First-principles data

## HfZrO4 (No. 7), Sr–Mg defect pair (Sr_Hf–Mg_Hf), polar orthorhombic phase, Hf and Zr in alternate (001) planes, charge -1, spin 1/2, about C1 symmetry, nucleus: O with 1 O at 1.33 Å, 1 Mg at 2.13 Å and 1 Zr at 2.27 Å, with the most spin
r2SCAN on HSE06 geometries results
remark: this charge is never the stable one; in a test radical the isotropic part was over 25% off the all-electron value
isotropic ¹⁷O hyperfine constant A_iso: -55.2 MHz
anisotropic part b of the ¹⁷O hyperfine interaction (A∥ = a_iso + 2b): -73.3 MHz

## amorphous HfSiO4, reaction Si-O + HBr → Si-Br + H-O of one molecule with one Si-O bond, at one 1.6 Å bond picked for a low transition state and for a low product, with the attacked Si bonded to 4 O, and the leaving O to 2 Si at an angle of 130° to the bond
r2SCAN+rVV10 results
remark: this method missed its lab check on reaction energies; a learned potential made the glass; the search is unsure in glasses with a metal; the attacked bond doesn't fully break
energy of reaction from the separated gas molecule and glass, negative when energetically favored: -0.48 eV

## quartz (SiO2) (No. 154), Zr–Al defect pair (Zr_Si–Al_Si), total magnetization (μB): 2 for q = +1, 1 for q = 0, metastable minimum for q = 0
r²SCAN results
remark: it has rearranged away from the named sites; the same atoms are lower as another defect; one vibration describes it poorly; one charge would lose its carrier to a band; from an extrapolated curve; such barriers missed their lab check, and real ones can be far lower
classical hole-capture energy barrier from the crossing of the configuration-coordinate curves, initial charge 0: 2.06 eV

## BH2 on the (321) surface of molybdenum precovered with 6.3 bromine atoms per nm², periodic surface cell of 1.11 square nanometres
rev-vdW-DF2 results
shortest B–Mo bond length between adsorbate and surface: 2.26 Å
shortest H–Mo bond length between adsorbate and surface: 1.94 Å
longest intra-adsorbate B-H bond length: 1.29 Å

## non-crystalline In-Zn oxide of metal composition In:Zn = 1:2, In atom (bonded to 6 O; 2.61 Å from the defect) at interstitial H (charge -1; as a hydroxyl; nearest metals In at 2.4 Å, Zn at 2.5 Å, Zn at 2.5 Å, In at 2.6 Å and Zn at 3.4 Å)
r²SCAN results
remark: not checked against measurements; a learned potential made the glass; it may ionize in a larger cell; metals trap two of the electrons, and in HSE06 such forms are almost never as stable as charge +1; without the cell's charged background, about 0.2 eV higher per unit of positive charge; with the core hole its sign may differ
initial-state In 1s core-level binding energy shift relative to the In average in the defect-free film: -0.33 eV
initial-state contribution to the In 1s binding energy shift, referenced to the same atom with no defect present: -0.02 eV

## cubic InAl3As4 (No. 215), K interstitial, alloy with an ordered atomic arrangement
HSE results
remark: the carriers may be the host's own; a lower state may be missing; a further charge may be stable; this method missed its lab check
sole stable charge state: 1 e

## alpha-GaN, vacancy–Be defect pair (V_Ga–Be_Ga), most stable configuration of each charge state
DD-r2SCAN results
remark: the pair may not be bound; not checked against measurements
relaxation volume at charge -3, Fermi level at the top of the valence band: -2.0 Å3
Ω_rel for q = -3 with EF at the conduction-band minimum: -20.1 Å3
∂E^f/∂ε_biax, (001) plane, tensile ε > 0, q = -3, EF = VBM: 107 meV/%
lowest slope of formation energy vs. tensile strain among defect orientations, uniaxial stress along [100], charge -3, Fermi level at the valence band maximum: 24 meV/%
upper limit over orientations of the formation energy vs. tensile strain slope, uniaxial stress along [100], charge -3, Fermi energy at the valence band edge: 50 meV/%

## pristine (111) facet of Ag, ordered monolayer of the carboxylic acid C11H5F17O2 (R-COOH → RCOO* + ½ H2, R = 1H,1H,2H,2H-perfluorodecyl), 2.78 molecules per square nanometre, with 1 in the computational cell
rev-vdW-DF2 results
remark: this kind of calculation missed its lab check; such changes were mostly too negative
work function shift relative to the uncoated surface: 1.25 eV

## methyl-terminated OSG (SiCOH) with Me/Si = 1.0 (Si22C22O33H66 cell), reaction Si-O + CH3OH → Si-OCH3 + H-O of one molecule with one Si-O bond, single typical site: bond length 1.63 Å, Si under attack with 3 O and 1 C neighbors, departing O with 2 Si neighbors and a bond angle of 148°
rev-vdW-DF2 on r2SCAN+rVV10 geometries results
remark: not checked against measurements; the glass is a bond-switching model
reactant complex energy with respect to the isolated molecule and the empty glass: -0.25 eV

## gas-phase DEA pathway from Mn(SiH3)(CO)5 to the fragment anion SiH3⁻ and its neutral counterpart Mn(CO)5
r2SCAN-D4//ωB97X-D3(BJ) results
remark: not checked against measurements
thermochemical threshold at 0 K: 1.21 eV

## amorphous In-Ga-Zn-O (In:Ga:Zn = 2:3:1), Ga atom (bonded to 4 O; 3.82 Å from the defect) at an O vacancy holding one H (charge +1; as H on metal; the missing O was bonded to 1 In and 2 Ga; nearest metals Ga at 1.8 Å, In at 1.9 Å, Ga at 2.8 Å, Ga at 3.3 Å and Ga at 3.4 Å)
HSE06 on r2SCAN geometries results
remark: such values missed their lab check; a learned potential made the glass
⁷¹Ga QCC (C_Q): 28.0 MHz

## theta-Al2O3 (C2/m), F on O's site next to Mg on Al's site, charge +1, spin 1/2, on the O site with 3 Al at a mean 1.83 Å and the Al site with 6 O at a mean 1.93 Å, about C1 symmetry, nucleus: O with 2 Al at 1.73 Å and 1 Mg at 1.93 Å, 2.82 Å from the atom with the most spin
r2SCAN on HSE06 geometries results
remark: HSE06, which gave the structure, may spread the hole too far
¹⁷O quadrupole coupling constant: 2.61 MHz
Voronoi spin population of the atom: 0.047 electrons

## hydroxylated hexagonal La2O3(0001), with 10.0 OH per nm², C atom (in C12H29N3Ta; bonded to 2 H, N and C; 4.0 Å above the adsorbate-free surface's top heavy atom) of the adsorbed product of the step O-H* + Ta(NtBu)(NEt2)3 → O-Ta(NtBu)(NEt2)2* + HNEt2, coverage 0.83 per nm²
HSE06 ΔSCF on r2SCAN+rVV10 geometries results
remark: its lab check passed, but had no case like this; one of several forms of this termination; the surface is metastable, as it has a lower form; the product may have lower forms; a little less sure, as it converged slowly
C 1s BE (vs. E_vac of the adsorbate-free surface, one-point calibration to experiment): 289.14 eV

## isolated ZnO(0001) slab of 6 cation planes built from the P6_3mc wurtzite phase, unpassivated
r2SCAN+rVV10 results
remark: this method missed its lab check; the relaxation didn't fully converge; it may have no barrier to the lower form; only metastable
Δd_1,2/d_bulk (cation layers counted from the positive-polarization face): -6.2 %
Δd_2,3/d_bulk (cation layers counted from the positive-polarization face): -3.5 %
Δd_3,4/d_bulk (cation layers counted from the positive-polarization face): -4.0 %
Δd_4,5/d_bulk (cation layers counted from the positive-polarization face): -3.6 %
Δd_5,6/d_bulk (cation layers counted from the positive-polarization face): -3.1 %

## oxygen vacancy (V_O) close to the interface of indium-terminated InP(001) with HfO2, 3.3 Å into the amorphous HfO2 from interface 1, the upper cation-terminated (001) face of InP against HfO2, at a site bonded to 4 Hf, Fermi level at the VBM of InP, against O2 molecules
HISS results
remark: one site in one model; not checked against measurements
formation energy of the +1 charge state: 4.23 eV
formation energy of the 0 charge state: 6.44 eV

## elementary step MoCl5(ads) + SiI3(ads) → MoCl4(ads) + SiClI3(ads) on Si-terminated hexagonal MoSi2(10-11)
harmonic transition-state theory on rev-vdW-DF2 results
remark: this method missed its lab check on barriers; the surface itself rearranges; an adsorbate has partly split; the path may rise further; a much lower path may exist; only an estimate, as no saddle converged
log10 of the forward rate constant in site⁻¹ s⁻¹ at 200 °C and unit coverages: -5.7
log10 of the forward rate constant in site⁻¹ s⁻¹ at 300 °C and unit coverages: -2.5
log10 of the forward rate constant in site⁻¹ s⁻¹ at 400 °C and unit coverages: -0.2

## non-crystalline In-Ga oxide of metal composition In:Ga = 1:1, Ga atom (bonded to 4 O at 1.85 to 1.91 Å), defect-free, melt-quenched sample 7
r2SCAN with semicore states results
remark: such values missed their lab check; a learned potential made the glass
⁷¹Ga QCC (C_Q): 35.8 MHz

## diffusion of the interstitial N along the coincidence interface of Si-terminated NiSi2(111) with Si-terminated 3C-SiC(111), matched at 9:13 surface cells, rotated by 13.9°, SiC strained by 2.9% and 2.9%
GGA-PBEsol results
remark: the same calculation in r2SCAN missed its lab check; an idealized interface
energy of the defect at the boundary minus that of the same defect in bulk NiSi2: -1.73 eV

## SiH4 on Ni-terminated δ-Ni2Si(100) (b < a < c setting) with 2.9 PF3 nm⁻² preadsorbed, periodic surface cell of 1.05 square nanometres
optB88-vdW//rev-vdW-DF2 results
remark: the same calculation in rev-vdW-DF2 missed its lab check on clean surfaces
adsorbate binding energy (negative = attractive): -1.55 eV
shift in adsorption energy vs. the clean surface (positive if weaker): -0.01 eV

## Re_6 cluster supported on a MoSe2 monolayer, lowest-energy structure found, unreacted with the surface
GGA-PBEsol results
remark: the same calculation in r2SCAN+rVV10 missed its lab check
energy per atom relative to the bulk metal: 3.24 eV
cluster binding energy per atom with respect to atoms in vacuum (> 0 if bound): 5.55 eV

## aqueous [Fe(C3H4N2)3(H2O)3]³⁺, octahedral, sextet, ligand bound by 3 ring N, protonated at ring N ×3; ligand, in any protonation state: imidazole
B3LYP-D4/C-PCM with 12 explicit outer waters results
average Fe–N bond distance to the ligand ring: 2.089 Å
mean Fe–O(aqua) distance: 2.059 Å
no. of H-bonds donated to outer H₂O: 7
no. of H-bonds accepted from outer H₂O: 0.00

## amorphous In-Ga-Zn-O (In:Ga:Zn = 1:2:1), metal atom (of those within 4 Å) whose 1s level changes most at an O vacancy (charge +2)
r2SCAN ΔSCF results
remark: not checked against measurements; a learned potential made the glass; some sites include a lasting rearrangement of the glass
site-to-site variation (1σ) in the Zn 2p core-level shift across the 12 sites where the atom in question is Zn: 0.34 eV

## luzonite Ga3AlAs4 (P-43m), interstitial K, an ordered alloy
r²SCAN results
QTAIM charge of the K atom with the defect in the +1 charge state: 0.60 e

## perovskite (BaZrO3)_8 cell with Mg occupying 1 and Nb occupying 2 of the Zr positions, lowest-energy ordering found, stress-free, P4/m symmetry, pseudocubic a ≤ b ≤ c, single-domain clamped crystal at 0 K
r2SCAN+rVV10 with PBEsol's Born charges and ε∞ results
remark: not checked against measurements; its symmetry isn't settled
large-signal permittivity along a over ±1 MV/cm: 62.3
induced polarization along the a axis at E = 1 MV/cm: 5.43 μC/cm2
stored energy density ∫E dP from 0 to 1 MV/cm along a: 2.68 J/cm³